Simulation summary

Q: What does DFT (PBEsol) give for substitutional Sc (Nb site) at the mixed-character 1/2⟨111⟩ dislocation with 71° between line and Burgers vector in Nb (Im-3m, #229) (dislocation with b = 1/2⟨111⟩ lying along ⟨111⟩ in the (110) slip plane, defect–image distance 8.5 Å along the line) (remark: the same calculation in r2SCAN missed its lab check in other metals)?
A: The binding energy to the dislocation (positive if they attract) is 0.51 eV.

Q: What does HSE06 on r²SCAN geometries give for Ge on P's site at the P core of the 90° Shockley partial in InP (F-43m) (Burgers vector 1/6⟨112⟩, line along ⟨110⟩, glide plane (111), core structure: glide set, with the double-period reconstruction, one defect per 16.7 Å of line) (remark: the same calculation in r2SCAN missed its lab check in Si; includes the potential of a charged line, which depends on the cell)?
A: The binding energy to the dislocation (positive if they attract, Fermi level 0.55 eV above the valence band) is 1.05 eV and the binding energy to the dislocation (positive if they attract, Fermi level 1.35 eV above the valence band) is 1.05 eV.

Q: What does HSE06 on r²SCAN geometries give for interstitial W at a vacancy Frank partial dislocation in Si (Fd-3m, #227) (Burgers vector 1/3⟨111⟩, line along ⟨110⟩, fault plane (111), core structure: 5/7 ring, with every atom fourfold, one defect per 15.4 Å of line) (remark: the same calculation in r2SCAN missed its lab check)?
A: The binding energy to the dislocation (positive if they attract, Fermi level 0.17 eV above the valence band) is 1.53 eV and the binding energy to the dislocation (positive if they attract, Fermi level 0.92 eV above the valence band) is 1.74 eV.

Q: What does dielectric-dependent r²SCAN hybrid on r²SCAN geometries give for substitutional Mg on the Al site at the Al-core 30° Shockley partial in AlSb (F-43m, #216) (Burgers vector 1/6⟨112⟩, line along ⟨110⟩, glide plane (111), core structure: glide set, with its core atoms paired along the line, one defect per 17.5 Å of line) (remark: the same calculation in r2SCAN missed its lab check in Si; includes the potential of a charged line, which depends on the cell)?
A: The binding energy to the dislocation (positive if they attract, charge -1) is 0.15 eV.

Q: What does r2SCAN meta-GGA give for V_Ga at the perfect screw dislocation core in GaAs (F-43m, #216) (Burgers vector 1/2⟨110⟩, line along ⟨110⟩, core structure: glide set, reconstructed with a double period, one defect per 16.0 Å of line) (remark: this method missed its lab check in Si; may include the metastable core's own relaxation)?
A: The binding energy to the dislocation (positive if they attract, Fermi level 0.14 eV above the valence band) is 2.03 eV and the binding energy to the dislocation (positive if they attract, Fermi level 0.79 eV above the valence band) is 1.17 eV.

Q: What does RPBE on PBEsol geometries give for hydrogen interstitial at an ⟨a⟩ edge dislocation with {10-10} glide plane in Zr (P63/mmc, #194) (Burgers vector b = 1/3⟨11-20⟩, dislocation line ∥ [0001], glide plane (1-100), defect spacing along the line 10.2 Å) (remark: the same calculation in r2SCAN missed its lab check in other metals)?
A: The binding energy to the dislocation (positive if they attract) is 0.20 eV.

Task: estimate the HSE06 on r²SCAN geometries result for O interstitial at the c-type screw TD in GaN (P63mc, #186) (b = [0001], line direction [0001], lowest-energy core found, one defect every 10.4 Å along the line) (remark: the same calculation in r2SCAN missed its lab check in Si; the core shifts or is rebuilt, so it depends on the defects' spacing).
Answer: binding energy to the dislocation (positive if they attract, Fermi level at mid-gap, charge +2 at the core and 0 in the bulk) 4.01 eV, binding energy to the dislocation (positive if they attract, charge +2) 4.22 eV, binding energy to the dislocation (positive if they attract, charge 0) 3.78 eV and binding energy to the dislocation (positive if they attract, charge -2) 3.48 eV

Task: estimate the r2SCAN meta-GGA result for boron on the silicon sublattice at the C-core 30° Shockley partial dislocation in SiC (F-43m, #216) (Burgers vector 1/6⟨112⟩, line along ⟨110⟩, glide plane (111), core structure: glide set, with its core atoms paired along the line, one defect per 12.3 Å of line) (remark: this method missed its lab check in Si).
Answer: binding energy to the dislocation (positive if they attract, Fermi level 0.49 eV above the valence band) 0.37 eV and binding energy to the dislocation (positive if they attract, Fermi level 1.72 eV above the valence band) 0.36 eV

Task: estimate the r2SCAN meta-GGA result for Na_Zn at an a-type edge threading dislocation in ZnO (P63mc, #186) (Burgers vector 1/3⟨11-20⟩, line along [0001], glide plane (1-100), core structure: 8 ring, one defect per 10.4 Å of line) (remark: this method missed its lab check in Si).
Answer: binding energy to the dislocation (positive if they attract, charge -1) 0.90 eV

Task: estimate the r2SCAN meta-GGA result for Na interstitial at the c-type screw TD in AlN (P63mc, #186) (b = [0001], line direction [0001], lowest-energy core found, one defect every 10.0 Å along the line) (remark: this method missed its lab check in Si; the core shifts or is rebuilt, so it depends on the defects' spacing).
Answer: binding energy to the dislocation (positive if they attract, Fermi level 1.18 eV above the valence band) 3.72 eV and binding energy to the dislocation (positive if they attract, Fermi level 3.33 eV above the valence band) 6.06 eV

Q: What does DFT (PBEsol) give for Sc on Au's site at the 1/2⟨110⟩ 60° dislocation in Au (Fm-3m) (Burgers vector 1/2⟨110⟩, line along ⟨110⟩, glide plane (111), one defect per 8.7 Å of line) (remark: the same calculation in r2SCAN missed its lab check in other metals)?
A: The binding energy to the dislocation (positive if they attract) is 0.04 eV.

Q: What does RPBE on PBEsol geometries give for 1/2⟨111⟩ edge dislocation with an S interstitial in Ta (Im-3m, #229) (dislocation with b = 1/2⟨111⟩ lying along ⟨112⟩ in the (110) slip plane, defect–image distance 8.0 Å along the line) (remark: the same calculation in r2SCAN missed its lab check)?
A: The binding energy to the dislocation (positive if they attract) is 1.37 eV.

Q: What does DFT (PBEsol) give for Os substituting for Mo at a ⟨100⟩ edge dislocation in Mo (Im-3m, #229) (⟨100⟩(011) slip system, dislocation line along ⟨011⟩, one defect every 8.9 Å along the dislocation) (remark: the same calculation in r2SCAN missed its lab check in other metals)?
A: The binding energy to the dislocation (positive if they attract) is 1.05 eV.

Q: What does r2SCAN meta-GGA give for substitutional Mg on the Zn site at the Zn-core 30° Shockley partial in ZnS (F-43m, #216) (Burgers vector 1/6⟨112⟩, line along ⟨110⟩, glide plane (111), core structure: glide set, unreconstructed, one defect per 15.2 Å of line) (remark: this method missed its lab check in Si)?
A: The binding energy to the dislocation (positive if they attract, charge 0) is 0.09 eV.

Task: estimate the HSE06 on r²SCAN geometries result for interstitial B at the 90° Shockley partial in Ge (Fd-3m) (Burgers vector 1/6⟨112⟩, line along ⟨110⟩, glide plane (111), core structure: glide set, with the double-period reconstruction, one defect per 16.1 Å of line) (remark: the same calculation in r2SCAN missed its lab check in Si; the core shifts or is rebuilt, so it depends on the defects' spacing; an electronic state is unsure).
Answer: binding energy to the dislocation (positive if they attract, Fermi level at mid-gap, charge -1 at the core and +1 in the bulk) 2.51 eV and binding energy to the dislocation (positive if they attract, charge -1) 2.76 eV

Task: estimate the r2SCAN meta-GGA result for Cu_i at the P-terminated core of the 30° Shockley partial in BP (F-43m, #216) (Burgers vector 1/6⟨112⟩, line along ⟨110⟩, glide plane (111), core structure: glide set, with its core atoms paired along the line, one defect per 12.8 Å of line) (remark: this method missed its lab check in Si; includes the potential of a charged line, which depends on the cell).
Answer: binding energy to the dislocation (positive if they attract, Fermi level at mid-gap, charge -1 at the core and +1 in the bulk) 1.49 eV and binding energy to the dislocation (positive if they attract, charge +1) 0.98 eV